With r2SCAN, we obtain for Y3PdSi3 (space group C2/m) a second-order elastic constant C11 of 181 GPa, a second-order elastic constant C12 of 72.0 GPa, a second-order elastic constant C13 of 53.3 GPa, a second-order elastic constant C22 of 181 GPa, a second-order elastic constant C23 of 58.5 GPa and a second-order elastic constant C33 of 183 GPa. Calculations on BiY4Se2 (space group #63) with r2SCAN+rVV10 yield a reflectance trough wavelength of 450 nm and a dip reflectance of 29 %. Calculations on MoPbCsF6 (space group #74) with r2SCAN+U yield an electron effective mass of 0.91 mₑ. With r2SCAN, we obtain for Ga2Au2Ca (space group #129) a reflectivity at 450 nm of 67 %, a reflectivity at 550 nm of 72 %, a reflectivity at 633 nm of 70 % and a reflectivity at 650 nm of 70 %. Calculations on ZnPd2Hf (space group #59) with r2SCAN yield a ΔH_f of -0.70 eV/atom. With r2SCAN, we obtain for TcNa4O5 (space group #2) a shortest Tc–O distance of 1.86 Å and a shortest Na–O distance of 2.25 Å. Calculations on Gd4PtCd (space group F-43m) with r2SCAN yield a V_zz at the Cd nucleus of 3.20 ×10²¹ V/m² and an EFG asymmetry parameter η at the Cd site of 0.00. With HSE06, we obtain for SrLiN (space group #131) a theoretical min. direct gap of 1.74 eV and a theoretical band gap with SOC of 1.13 eV. Calculations on KVH2P2O6 (space group #36) with HSE06 yield a theoretical band gap of 2.95 eV. Calculations on GaIn2Mg5 (space group #139) with r2SCAN yield an indium 5s occupation number per atom of 1.4, a band center ε_5s − E_F of occupied In states of -5.51 eV, an indium 5p occupation number per atom of 2.8, a band center ε_5p − E_F of occupied In states of -3.12 eV, a gallium 4s occupation number per atom of 1.7 and a band center ε_4s − E_F of occupied Ga states of -6.14 eV. Calculations on Na2Ni2MnO6 (space group C2/m) with r2SCAN + spin-orbit coupling yield a magnetocrystalline anisotropy energy per unit volume of 0.27 MJ/m³ and a magnetocrystalline anisotropy energy of 0.066 meV per magnetic atom. Calculations on V2Hf (space group #98) with r2SCAN yield a magnitude of the V spin magnetic moment with spin-orbit coupling of 1.06 μ_B.